With HSE, we obtain for Mg on Hf's site next to Si on Hf's site in HfO2 (space group Pca21) (charge -3, spin 1/2, about C1 symmetry, nucleus: O with 1 Si at 1.67 Å, 1 Mg at 2.11 Å and 1 Hf at 2.14 Å, 1.67 Å from the atom with the most spin) (remark: the electron may be partly the host's own; the sign means little, as η is near 1) a nuclear quadrupole coupling constant of ¹⁷O of 2.92 MHz and an asymmetry parameter η of 0.99.
Calculations on the (V_O–Ga_Zr) defect complex in monoclinic zirconium(IV) oxide (space group P2_1/c, monoclinic) (charge 0, spin 1/2, on the O site with 3 Zr at a mean 2.09 Å, about C1 symmetry, nucleus: O with 4 Zr at 2.11 to 2.28 Å, 4.97 Å from the atom with the most spin) with r2SCAN on HSE06 geometries (remark: this charge is never the stable one) yield a nuclear quadrupole coupling constant of ¹⁷O of -0.72 MHz and a Voronoi spin population of the atom of 0.008 electrons.
With r2SCAN on HSE06 geometries, we obtain for the (Si_Al–Ga_Al) defect complex in theta-aluminum(III) oxide (charge 0, spin 1/2, on the Al site with 4 O at a mean 1.77 Å and the Al site with 4 O at a mean 1.77 Å, about C1 symmetry, nucleus: O with 1 Si at 1.68 Å and 2 Al at 1.90 to 1.95 Å, 1.68 Å from the atom with the most spin) (remark: this charge is never the stable one; the sign means little, as η is near 1) a nuclear quadrupole coupling constant of ¹⁷O of 3.79 MHz.